Be₁₅Ni₂Hf₂ [R3̄m, rhombohedral]; DFT (r2SCAN); mean Bader basin volume V_Bader of Hf: 14.1 Å3; mean Bader basin volume V_Bader of Ni: 24.2 Å3; mean Bader basin volume V_Bader of Be: 4.3 Å3
PtZnLa₂O₆ [R3̄, rhombohedral]; r2SCAN+SOC; spin splitting of the valence band: 0.00 meV; α (VB spin splitting): 0.00 eV Å; spin-splitting energy ΔE (CB): 0.00 meV; spin-splitting coefficient α for conduction electrons: 0.00 eV Å
IrYCa₂O₆ [P2₁/c, monoclinic]; DFT (r2SCAN); J_s: 0.18 T; spin polarisation at the Fermi level: -100 %
Mg₂NiSe₂O₆Cl₂ [C2/m, monoclinic]; r2SCAN+U; mean Bader basin volume V_Bader of Mg: 5.2 Å3; mean Bader basin volume V_Bader of Ni: 10.6 Å3; mean Bader basin volume V_Bader of Se: 14.3 Å3; mean Bader basin volume V_Bader of Cl: 29.5 Å3; mean Bader basin volume V_Bader of O: 14.0 Å3
Bi₂La₂Ba₂P [I4/mmm, tetragonal]; r2SCAN+rVV10; L*: 68; a* value: -4; CIE b*: 2; CIELAB chroma: 4
AuPt₂Y₃ [Cmmm, orthorhombic]; DFT (r2SCAN); ε_1 at 633 nm: -1.7; ε_2 at 633 nm: 7.7
SnIn₂Ba₈ [C2/m, monoclinic]; DFT (r2SCAN); In atomic magnetic moment μ(In): -0.07 μ_B; Sn atomic magnetic moment μ(Sn): -0.10 μ_B
BaNiIn4 [Pmma]; DFT (r2SCAN); average partial charge on barium by Bader partitioning: 1.20 e; average partial charge on nickel by Bader partitioning: -0.59 e; average partial charge on indium by Bader partitioning: -0.15 e